Simulation summary

Mg4IrZn (space group I4/m), Au_Ir center, 1/10 substitution
functional: r2SCAN+rVV10
remark: doubtful
substitution energy: -0.02 eV

In7GaSe8 (space group P3m1), Va_In⁰ center (site 7 of 7), cell size N_atoms = 48
functional: EV93
calculated ε(lowest unoccupied) − ε(highest occupied): 0.000 eV